Calculated properties

Within r2SCAN+rVV10, C2H8CaN8O6 (C2/c) is found to have a ΔH_f of -0.63 eV atom⁻¹. Within r2SCAN+rVV10, RbCu2TaTe4 (Ama2) is found to have a ΔH_f of -0.53 eV atom⁻¹. CaLa2SnO6 (R3) was studied in r2SCAN, where its ΔH_f equals -3.09 eV atom⁻¹. Ni5Ga2Te4 (P-3m1) was studied in r2SCAN+rVV10, where its ΔH_f equals -0.24 eV atom⁻¹. Within r2SCAN+rVV10, Rb2DyYSe4 (P2/m) is found to have a ΔH_f of -2.04 eV atom⁻¹. Within r2SCAN, MnRhIr2 (P4/mmm) is found to have a ΔH_f of -0.23 eV atom⁻¹. Within r2SCAN, YRu2SiP (I4mm) is found to have a ΔH_f of -1.11 eV atom⁻¹. La6CuSn2 (P-62m) was studied in r2SCAN, where its ΔH_f equals -0.52 eV atom⁻¹. Ca2MgAu4Si3 (P-4m2) was studied in r2SCAN, where its ΔH_f equals -0.56 eV atom⁻¹. Fe2Pd3Pt4 (C2/m) was studied in r2SCAN, where its ΔH_f equals -0.22 eV atom⁻¹. Within r2SCAN+rVV10, Ba4AsBr3 (Cmmm) is found to have a ΔH_f of -1.89 eV atom⁻¹. Within r2SCAN, W2AlGe3 (P4mm) is found to have a ΔH_f of 0.03 eV atom⁻¹. NaBaH (P4/nmm) was studied in r2SCAN+rVV10, where its ΔH_f equals -0.33 eV atom⁻¹. Within r2SCAN+rVV10, AgPbSn2Br8 (P2/m) is found to have a ΔH_f of -0.73 eV atom⁻¹. Within r2SCAN, CsSmMo2O8 (P-3m1) is found to have a ΔH_f of -2.60 eV atom⁻¹. CaPm3Mn4O12 (Pm) was studied in r2SCAN+U, where its ΔH_f equals -2.90 eV atom⁻¹. Within r2SCAN, CaRh2Zn2 (P4/mbm) is found to have a ΔH_f of -0.42 eV atom⁻¹. CsAgZnCl5 (C2/c) was studied in r2SCAN+rVV10, where its ΔH_f equals -1.36 eV atom⁻¹. Within r2SCAN, MnCoPtAl (F-43m) is found to have a ΔH_f of -0.71 eV atom⁻¹. Within r2SCAN, Ba3Ca5 (R-3m) is found to have a ΔH_f of 0.04 eV atom⁻¹. Within r2SCAN, Y2MgPt3Ge4 (P-4m2) is found to have a ΔH_f of -0.89 eV atom⁻¹. ZrTaAg (P4/nmm) was studied in r2SCAN, where its ΔH_f equals -0.05 eV atom⁻¹. Within r2SCAN+rVV10, Cs2TlAlAs2 (Ibam) is found to have a ΔH_f of -0.54 eV atom⁻¹. La3Cu3Ga (Cmcm) was studied in r2SCAN, where its ΔH_f equals -0.30 eV atom⁻¹. CuGaTiSe3 (Cmcm) was studied in r2SCAN, where its ΔH_f equals -0.71 eV atom⁻¹. Within r2SCAN, CuCoZrS4 (Imma) is found to have a ΔH_f of -0.96 eV atom⁻¹. PrMn4Al8 (I4/mmm) was studied in r2SCAN, where its ΔH_f equals -0.35 eV atom⁻¹. Within r2SCAN, La2ScPd4Si3 (P-4m2) is found to have a ΔH_f of -0.94 eV atom⁻¹. Within r2SCAN+rVV10, Rb3LaSb2Te6 (C2/m) is found to have a ΔH_f of -0.97 eV atom⁻¹. In experiments on KTcO4 (I41/a), the formation enthalpy is -1035.1 kJ/mol (298 K). Within r2SCAN, scheelite-type potassium pertechnetate is found to have a ΔH_f of -1.85 eV atom⁻¹. Within r2SCAN, CaLa8Ir4 (C2/m) is found to have a ΔH_f of -0.62 eV atom⁻¹. Within r2SCAN, Sc5Co2Au (I4/mcm) is found to have a ΔH_f of -0.36 eV atom⁻¹.